{"compound": "Ru(0001) surface covered by disordered RuO2 with 3.8 OH/nm² (Ru native-oxide model)", "system": "reaction Mo(NtBu)2(NMe2)2 → Mo(NtBu)2(NMe2)* + NMe2* (Mo(NtBu)2(NMe2)2 = bis(tert-butylimido)bis(dimethylamido)molybdenum), 1.57 nm² cell", "method": "RPBE//r2SCAN+rVV10", "remark": "not checked against measurements; a structure isn't fully relaxed; its electronic state is in doubt; one patch of a glass that a learned potential made", "ΔE, separated reactants → adsorbed products, annealed surface [eV]": 1.33}
{"compound": "methylated a-SiO2 (SiOCH model) with 2.8 Si-CH3 and 1.4 OH per nm²", "system": "reaction Ru(tmm)(CO)3 → Ru(tmm)(CO)2* + CO (Ru(tmm)(CO)3 = tricarbonyl(trimethylenemethane)ruthenium) at a full inhibitor layer of 1,3-diisopropylimidazol-2-ylidene (bound by IiPr + H* → C9H17N2*; 0.7 per nm²), 1.45 nm² cell", "method": "HSE06-D3(BJ)//r2SCAN+rVV10", "remark": "not checked against measurements; one patch of a glass that a learned potential made; the slab may have a lower form", "ΔE, separated reactants → adsorbed products [eV]": 0.23, "net reaction energy with reactants and products at infinite separation [eV]": 0.40}
{"compound": "bare TiN(100)", "system": "reaction [C6H6N]* + WOCl4 → Cl* + [C6H6N]WOCl3 at a full inhibitor layer of aniline (bound by aniline → C6H6N* + ½ H2; 4.5 per nm²), 1.78 nm² cell", "method": "r2SCAN+rVV10", "remark": "not checked against measurements; in the adsorbed product the ligand only bridges to the surface; other bonds change too", "ΔE, separated reactants → adsorbed products [eV]": -0.63}
{"compound": "amorphous HfO2 with no terminating surface groups", "system": "reaction [C2H6N]* + Ru(tmm)(CO)3 → [C2H6N]Ru(tmm)(CO)2* + CO (Ru(tmm)(CO)3 = tricarbonyl(trimethylenemethane)ruthenium) at a full inhibitor layer of (dimethylamino)trimethylsilane (bound by SiMe3(NMe2) → SiC3H9* + C2H6N*; 0.8 per nm²), 1.19 nm² cell", "method": "optB88-vdW//r2SCAN+rVV10", "remark": "not checked against measurements; one patch of a glass that a learned potential made", "ΔE, separated reactants → adsorbed products [eV]": 0.31, "net reaction energy with reactants and products at infinite separation [eV]": 0.78}
{"compound": "amorphous Al2O3 with 7.2 OH per nm²", "system": "reaction [C7H5O2]* + MoCl5 → Cl* + [C7H5O2]MoCl4* at a full inhibitor layer of benzoic acid (bound by PhCOOH + OH* → C7H5O2* + H2O; 4.5 per nm²), less one molecule per cell,, 1.11 nm² cell", "method": "rev-vdW-DF2//r2SCAN+rVV10", "remark": "not checked against measurements; a chelated product may be lower; a product has no bond to the surface, and might desorb; one patch of a glass that a learned potential made; other bonds change too; the slab has a lower form", "ΔE, separated reactants → adsorbed products [eV]": 0.18}
{"compound": "clean ruthenium (0001) surface", "system": "reaction [C3H5O]* + Ru(tmm)(CO)3 → [C3H5O]Ru(tmm)(CO)2* + CO (Ru(tmm)(CO)3 = tricarbonyl(trimethylenemethane)ruthenium) at a full inhibitor layer of acetone (bound by acetone → C3H5O* + ½ H2; 4.4 per nm²), less one molecule per cell,, 1.57 nm² cell", "method": "optB88-vdW//r2SCAN+rVV10", "remark": "not checked against measurements; a product has no bond to the surface, and might desorb", "ΔE, separated reactants → adsorbed products [eV]": -0.48, "net reaction energy with reactants and products at infinite separation [eV]": 1.09}
{"compound": "clean copper (111) surface", "system": "reaction Hf(NMe2)4 → C8H23HfN4* + H* (by C-H scission; Hf(NMe2)4 = tetrakis(dimethylamido)hafnium) at a full inhibitor layer of 1,3-diisopropylimidazol-2-ylidene (bound by IiPr → IiPr*; 1.3 per nm²), less one molecule per cell,, 1.48 nm² cell", "method": "r2SCAN+rVV10", "remark": "not checked against measurements; no path to this product was searched", "ΔE, separated reactants → adsorbed products [eV]": -1.37}
{"compound": "bare c-TaN(100) (distorted)", "system": "reaction [C6H5N]H* + MoO2Cl2 → [C6H5N]MoO2Cl* + HCl at a full inhibitor layer of aniline (bound by aniline → C6H6N* + ½ H2; 3.9 per nm²), 1.54 nm² cell", "method": "optB88-vdW//r2SCAN+rVV10", "remark": "not checked against measurements; its electronic state is in doubt; the ideal slab's distortion is peculiar to this cell", "ΔE, separated reactants → adsorbed products [eV]": -0.49, "net reaction energy with reactants and products at infinite separation [eV]": -0.31}
{"compound": "bare W(110)", "system": "reaction [C6H6N]* + HfCl4 → Cl* + [C6H6N]HfCl3* at a full inhibitor layer of aniline (bound by aniline → C6H6N* + ½ H2; 2.7 per nm²), 1.48 nm² cell", "method": "rev-vdW-DF2//r2SCAN+rVV10", "remark": "not checked against measurements", "ΔE, separated reactants → adsorbed products [eV]": -0.97}
{"compound": "bare Mo(110)", "system": "reaction MoCl5 → MoCl4* + Cl* at a full inhibitor layer of phenylphosphonic acid (bound by PhPO3H2 → PC6H6O3* + ½ H2; 2.0 per nm²), less one molecule per cell,, 1.54 nm² cell", "method": "optB88-vdW//r2SCAN+rVV10", "remark": "not checked against measurements", "ΔE, separated reactants → adsorbed products [eV]": -6.51}
{"compound": "Si0.5Ge0.5(100), with OH on each dimer's Si and H on its Ge, on alternate sides of the row", "system": "reaction MoF6 → MoF6* (in which the surface's Si-Ge bond parts), 1.22 nm² cell", "method": "rev-vdW-DF2//r2SCAN+rVV10", "remark": "not checked against measurements; one random arrangement of the alloy; other bonds change too; the path was followed in a higher electronic state", "ΔE, separated reactants → adsorbed products [eV]": -1.43}
{"compound": "amorphous MoO3 with 4.1 OH per nm² (a model of molybdenum's native oxide), carrying the product of Ru(PhEt)(Et-chd) → Ru(PhEt)* + Et-chd", "system": "reaction Ru(PhEt)* + H2 → RuH(PhEt·H)*, 1.46 nm² cell", "method": "HSE06-D3(BJ)//r2SCAN+rVV10", "remark": "not checked against measurements; one patch of a glass that a learned potential made; the precursor's own reaction is doubtful", "ΔE, separated reactants → adsorbed products [eV]": -0.39}
{"compound": "β-Si3N4(0001) with 6.0 OH and 6.0 NH per nm², carrying the product of O-H* + Mo(MeCp)(CO)2(NO) → O-Mo(CO)2(NO)* + MeCpH", "system": "reaction Mo(CO)2(NO)* + H2 → Mo(CO)(NO)(H2)* + CO, 1.50 nm² cell", "method": "HSE06-D3(BJ)//r2SCAN+rVV10", "remark": "not checked against measurements; the precursor's own reaction is doubtful; the slab has a lower form", "ΔE, separated reactants → adsorbed products [eV]": 0.93, "net reaction energy with reactants and products at infinite separation [eV]": 1.13, "energy required to desorb the gaseous product [eV]": 0.20}
{"compound": "hydroxylated monoclinic ZrO2(-111), with 4.5 bridging OH per nm², carrying the product of Mo(PhEt)2 → Mo(PhEt)* + PhEt", "system": "reaction Mo(PhEt)* + H2 → Mo(H2)* + PhEt (with the co-reactant's H-H bond parted), 1.33 nm² cell", "method": "HSE06-D3(BJ)//r2SCAN+rVV10", "remark": "not checked against measurements; the precursor's own reaction is doubtful", "net reaction energy with reactants and products at infinite separation [eV]": 1.65, "ΔE, separated reactants → separated products, annealed surface [eV]": 1.62}
{"compound": "Co(0001) surface with a full monolayer of hydrogen adsorbed at fcc sites", "system": "reaction Ru(EtCp)2 → Ru(EtCp)* + EtCp* (Ru(EtCp)2 = bis(ethylcyclopentadienyl)ruthenium), 0.84 nm² cell", "method": "RPBE//r2SCAN+rVV10", "remark": "not checked against measurements", "ΔE, separated reactants → adsorbed products [eV]": 2.18}
{"compound": "amorphous WO3 with an OH density of 4.1 nm⁻², as a model of native W oxide", "system": "reaction C5H13O3Si* + H* → C5H14O3Si at a full inhibitor layer of trimethoxy(propyl)silane (bound by Si(nPr)(OMe)3 + H* → SiC5H13O2* + CH4O; 2.0 per nm²), 1.46 nm² cell", "method": "ωB97M-V//r2SCAN+rVV10", "remark": "r2SCAN+rVV10 missed its lab check on layers' densities and losses; one patch of a glass that a learned potential made; other bonds change too; the reference surface relaxed to a lower form", "E_rxn, separated final state [eV]": 2.70, "energy required to desorb the gaseous product [eV]": 1.92}
{"compound": "amorphous Ta2O5 with 4.7 OH per nm²", "system": "reaction MoCl5 → MoCl4* + Cl* at a full inhibitor layer of trimethoxy(propyl)silane (bound by Si(nPr)(OMe)3 + H* → SiC5H13O2* + CH4O; 1.6 per nm²), 1.27 nm² cell", "method": "r2SCAN+rVV10", "remark": "not checked against measurements; in the adsorbed product the ligand only bridges to the surface; one patch of a glass that a learned potential made; the slab has a lower form", "ΔE, separated reactants → adsorbed products [eV]": -1.19}
{"compound": "Si(110) surface with each topmost Si atom capped by one hydrogen atom", "system": "reaction Si-H* + MoOCl4 → Si-Cl* + MoHOCl3, 1.25 nm² cell", "method": "rev-vdW-DF2//r2SCAN+rVV10", "remark": "not checked against measurements; the gaseous product is hardly bound there", "ΔE, separated reactants → adsorbed products [eV]": -0.08}
{"compound": "bare WC(0001), ending in W", "system": "reaction Ru(EtCp)2 → C14H17Ru* + H* (by C-H scission; Ru(EtCp)2 = bis(ethylcyclopentadienyl)ruthenium) at a full inhibitor layer of (dimethylamino)trimethylsilane (bound by SiMe3(NMe2) → SiC4H12N* + CH3*; 1.1 per nm²), 0.88 nm² cell", "method": "rev-vdW-DF2//r2SCAN+rVV10", "remark": "not checked against measurements", "ΔE, separated reactants → adsorbed products [eV]": -1.12}
{"compound": "NiAl (110), bare", "system": "reaction BuSH → SH* + C4H9* (BuSH = butanethiol), 0.92 nm² cell", "method": "RPBE//r2SCAN+rVV10", "remark": "not checked against measurements", "ΔE, separated reactants → adsorbed products, annealed surface [eV]": 0.17}
{"compound": "amorphous Si2N2O substrate exposing 1.7 NH2, 3.4 OH and 3.4 NH sites per square nanometer", "system": "reaction O-H* + Hf(OtBu)4 → O-Hf(OtBu)3* + tBuOH (Hf(OtBu)4 = tetrakis(tert-butoxo)hafnium), 1.18 nm² cell", "method": "HSE06-D3(BJ)//r2SCAN+rVV10", "remark": "not checked against measurements; its edge-sharing tetrahedra may be unusually reactive; one patch of a glass that a learned potential made; the slab has a lower form", "ΔE, separated reactants → adsorbed products [eV]": -1.26, "net reaction energy with reactants and products at infinite separation [eV]": -1.12, "ΔE, separated reactants → separated products, annealed surface [eV]": -1.22, "energy required to desorb the gaseous product [eV]": 0.14}
{"compound": "bare tetragonal W2N(001), of the β-Mo2N type", "system": "reaction Ru(tmm)(CO)3 → C7H5O3Ru* + H* (by C-H scission, on the surface's metal atoms; Ru(tmm)(CO)3 = tricarbonyl(trimethylenemethane)ruthenium), 1.46 nm² cell", "method": "optB88-vdW//r2SCAN+rVV10", "remark": "not checked against measurements; its electronic state is in doubt; the slab has a lower form", "ΔE, separated reactants → adsorbed products, annealed surface [eV]": -4.35}